Calculated properties

[Stillinger-Weber (force field)] Cd2HgSSe2 (P3m1, trigonal): shear modulus (Hill average) = 29.26 GPa, Young's modulus (Hill average) = 74.77 GPa, elastic constant C11 = 97.53 GPa, elastic constant C12 = 35.88 GPa, elastic constant C13 = 33.78 GPa, elastic constant C33 = 102.5 GPa
[MACE-MPA-0 (machine-learned potential)] Ag2Ca4GaZn (R-3m, rhombohedral): shear modulus (Hill average) = 18.78 GPa, Young's modulus (Hill average) = 47.27 GPa, elastic constant C11 = 61.51 GPa, elastic constant C12 = 20.51 GPa, elastic constant C13 = 16.22 GPa, elastic constant C33 = 64.42 GPa